DFT results

We ran DFT (PBEsol) on In4GeO8 (C2/m, no. 12) and found that its mean electron effective mass is 0.20 m_e.
We ran TPSS on Sc2InAl3N6 (Cm) and found that its mean electron effective mass is 0.58 m_e.
We ran DFT (PBEsol) on BaPbZr2O6 (Cm, no. 8) ((100) in-plane biaxial strain of -1.5%) and found that its mean electron effective mass is 0.60 m_e.
We ran DFT (PBEsol) on BaZnCO3F2 (P63/m, no. 176) ((10-10) in-plane biaxial strain of -3%) and found that its mean electron effective mass is 0.54 m_e.
We ran DFT-LDA on In2Al3As5 (R3m) (+1% biaxial strain in the (0001) plane) and found that its mean electron effective mass is 0.05 m_e.
When In4SeS3 (P1) (+1.5% biaxial strain in the (001) plane) is calculated with PBEsol+D3 (remark: doubtful), the mean electron effective mass is 0.27 m_e.
We ran DFT (PBE) on GaAl2N3 (Cm) and found that its mean electron effective mass is 0.26 m_e.
We ran DFT (PBEsol) on MgHfO3 (Pnma, no. 62) and found that its mean electron effective mass is 0.41 m_e.
When ordered Cs0.5Rb0.5SnCl3 (P4/mmm, no. 123) is calculated with DFT (PBE), the mean electron effective mass is 0.16 m_e.
When TiSiO4 (Cmmm) is calculated with DFT (PBEsol), the mean electron effective mass is 0.78 m_e.
When ordered Sn0.5Si0.5O2 (I-4, no. 82) ((110) in-plane biaxial strain of +1%) is calculated with DFT (PBEsol), the mean electron effective mass is 0.61 m_e.
When GaAl2B3N6 (P3m1) (+1.5% shear strain between [11-20] and [1-100]) is calculated with mBJ, the mean electron effective mass is 0.70 m_e.
We ran DFT (PBEsol) on hexagonal diamond Si (P63/mmc, no. 194) ((10-10) in-plane biaxial strain of +0.5%) (remark: doubtful: the gap is so narrow that the bands may be inverted) and found that its mean electron effective mass is 0.27 m_e. In experiments on unstrained Si (phase not stated), the electron mass is 0.19 m_e (light electrons (smaller of two masses)).
When Ba2MgGe2O7 (P-421m) is calculated with DFT (PBEsol), the mean electron effective mass is 0.40 m_e.
When LaLuV2O8 (I-4m2, no. 119) is calculated with r2SCAN meta-GGA, the mean electron effective mass is 1.23 m_e.
We ran PBEsol+D3(BJ) on ordered Ge1.5Si1.5N4 (C2, no. 5) (uniaxial [100] strain of +1%) and found that its mean electron effective mass is 0.38 m_e.